Computed values

Formula; Space group; Theory; Result
orthorhombic YLaO3; -; r²SCAN; "lanthanum 5d occupation number per atom 1.2; band center ε_5d − E_VBM of occupied La states -1.75 eV; lanthanum 4f occupation number per atom 0.2; band center ε_4f − E_VBM of occupied La states -0.98 eV; yttrium 4d occupation number per atom 1.2; band center ε_4d − E_VBM of occupied Y states -1.84 eV"
NaGeTaO5; C2/c; r²SCAN; "oxygen 2p occupation number per atom 5.0; band center ε_2p − E_VBM of occupied O states -2.03 eV"
C10H6CuN4NiS4; P4_2/mmc; r²SCAN+rVV10; "copper 3d occupation number per atom 9.3; band center ε_3d − E_VBM of occupied Cu states -3.91 eV; nickel 3d occupation number per atom 8.7; band center ε_3d − E_VBM of occupied Ni states -1.74 eV; carbon 2p occupation number per atom 2.4; band center ε_2p − E_VBM of occupied C states -5.98 eV"
Y2TaRuSi2; P-4m2; r²SCAN; "silicon 3p occupation number per atom 3.0; centroid of the occupied Si 3p PDOS (E_F = 0) -3.01 eV"
Sr3Co2CmO8; Cm; r²SCAN+U; "oxygen 2p occupation number per atom 5.1; centroid of the occupied O 2p PDOS (E_F = 0) -2.58 eV"
Cu5Ni2La5; C2/m; r²SCAN; "copper 3d occupation number per atom 9.7; centroid of the occupied Cu 3d PDOS (E_F = 0) -3.18 eV"
MoMgSr2O6; Fm-3m; r²SCAN; "molybdenum 4d occupation number per atom 3.3; band center ε_4d − E_VBM of occupied Mo states -4.40 eV; oxygen 2p occupation number per atom 5.1; band center ε_2p − E_VBM of occupied O states -2.17 eV"
YbRbSiS4; P2_12_12_1; r²SCAN+rVV10; "rubidium 4p occupation number per atom 6.0; band center ε_4p − E_VBM of occupied Rb states -9.94 eV; ytterbium 5d occupation number per atom 1.9; ytterbium 4f occupation number per atom 13.3; band center ε_4f − E_VBM of occupied Yb states -1.49 eV; silicon 3p occupation number per atom 2.2"
phenanthrene (C14H10); -; r²SCAN+rVV10; "carbon 2p occupation number per atom 3.1; band center ε_2p − E_VBM of occupied C states -5.35 eV; hydrogen 1s occupation number per atom 0.7; band center ε_1s − E_VBM of occupied H states -6.01 eV"
Os2KCs3O8; P-3m1; r²SCAN; "cesium 5p occupation number per atom 5.9; band center ε_5p − E_VBM of occupied Cs states -8.81 eV; potassium 3p occupation number per atom 6.0; band center ε_3p − E_VBM of occupied K states -13.77 eV; osmium 5d occupation number per atom 5.1; band center ε_5d − E_VBM of occupied Os states -6.00 eV"
Al5Ag13; Pm; r²SCAN; "silver 4d occupation number per atom 9.8; centroid of the occupied Ag 4d PDOS (E_F = 0) -5.37 eV; aluminum 3p occupation number per atom 2.6; centroid of the occupied Al 3p PDOS (E_F = 0) -3.75 eV"
Ga3Sc2Si2; C2/m; r²SCAN; "silicon 3p occupation number per atom 3.0; centroid of the occupied Si 3p PDOS (E_F = 0) -3.97 eV"
C15H12N2OS; P-1; r²SCAN+rVV10; "nitrogen 2p occupation number per atom 3.4; band center ε_2p − E_VBM of occupied N states -6.42 eV; sulfur 3p occupation number per atom 4.4; band center ε_3p − E_VBM of occupied S states -1.36 eV"
Ba2GeTe5; Pnma; r²SCAN+rVV10; "barium 5p occupation number per atom 6.0; centroid of the occupied Ba 5p PDOS (E_F = 0) -14.00 eV; germanium 4s occupation number per atom 1.5; centroid of the occupied Ge 4s PDOS (E_F = 0) -10.10 eV; germanium 4p occupation number per atom 2.4; tellurium 5s occupation number per atom 1.8"
C28H16N4O2S2; P-1; r²SCAN+rVV10; "nitrogen 2p occupation number per atom 3.5; band center ε_2p − E_VBM of occupied N states -4.14 eV; sulfur 3p occupation number per atom 3.7; band center ε_3p − E_VBM of occupied S states -4.01 eV"
Ba6P2NS; P2_1/c; r²SCAN+rVV10; "sulfur 3p occupation number per atom 5.3; centroid of the occupied S 3p PDOS (E_F = 0) -3.69 eV"